## Hf1 S1 Se2 [P2$_1$/m, No. 11]
HSE06 hybrid DFT results
calculated least direct gap: 1.55 eV
calculated band gap with spin-orbit coupling: 1.25 eV
density: 6.35 g/cm³
energy above competing phases: 2 meV/atom

## Fe1 Mo2 O8 Tl1 [Pnma, No. 62]
r2SCAN+U results
density: 5.10 g/cm³
energy above competing phases: -5 meV/atom

## B20 chromium monosilicide, no spin
r2SCAN meta-GGA results
bulk modulus: 221 GPa

## NiInCr4Se8 [F-43m]
r2SCAN meta-GGA results
free path beyond which half of the heat is carried at 300 K by the Boltzmann equation in r2SCAN: 94.9 nm
share of the heat-carrying phonons' scattering that is by four-phonon collisions at 300 K by the Boltzmann equation in r2SCAN: 7.6 %
rise in the lattice thermal conductivity in r2SCAN at 300 K with one isotope of each element: 2.2 %

## Bi2 Mg1 Sn2 [Cmc2$_1$, No. 36]
r2SCAN+rVV10 results
energy of formation: 0.03 eV/atom

## Au4 Y3 Zn2 [Amm2, No. 38], (131) surface plane
r2SCAN+rVV10 results
surface energy: 1.33 J/m2

## strontium metaniobate [Pnma, No. 62], (201) surface plane
r2SCAN meta-GGA results
ionization energy: 6.08 eV

## Al1 Ta1 [Cmmm, No. 65]
r2SCAN meta-GGA results
density: 10.43 g/cm³
energy above competing phases: 51 meV/atom
cohesive energy: 6.05 eV/atom
states at Fermi level: 0.33 per eV per atom

## Er1 H1 Se1 [P-6m2, No. 187], (20-21) surface plane
r2SCAN+rVV10 results
surface energy: 1.36 J/m2

## stannic sulfate [C2/c, No. 15], temperature: 300, mass of: Sn, mass: 72.6
Boltzmann equation in r2SCAN+rVV10, with Sn's mass set to 72.6 results
mean lattice thermal conductivity at 300 K by the Boltzmann equation in r2SCAN, with one element's mass changed: 1.70 W/(m K)
lattice thermal conductivity in its best direction at 300 K by the Boltzmann equation in r2SCAN, with one element's mass changed: 3.32 W/(m K)
lattice thermal conductivity in its worst direction at 300 K by the Boltzmann equation in r2SCAN, with one element's mass changed: 0.80 W/(m K)
ratio of the best direction's lattice thermal conductivity to the worst's at 300 K by the Boltzmann equation in r2SCAN, with one element's mass changed: 4.15
mean lattice thermal conductivity with one isotope of each element at 300 K by the Boltzmann equation in r2SCAN, with one element's mass changed: 1.70 W/(m K)
mean width of the phonons, as a share of their frequency, at 300 K by the Boltzmann equation in r2SCAN, with one element's mass changed: 3.60 %

## B1 Be1 Li1 O3 [P2$_1$/c, No. 14]
PBE0 results
energy of formation: -2.56 eV/atom

## Al1 Ca2 Ge3 [Pnma, No. 62]
r2SCAN meta-GGA results
bulk modulus: 54 GPa